1. NiPd$_{3}$Si$_{8}$ in Pm$\bar{3}$m: MS0 (remark: doubtful) enthalpy of mixing ΔH$_{mix}$ from the Fm$\bar{3}$m end members NiSi$_{2}$ and PdSi$_{2}$ 10.72 meV atom⁻¹
2. Ni3PdSi8 in Pm-3m: HSE06 (remark: doubtful: it includes the strain energy of another functional's geometry) enthalpy of mixing ΔH$_{mix}$ from the Fm$\bar{3}$m end members NiSi$_{2}$ and PdSi$_{2}$ 14.98 meV atom⁻¹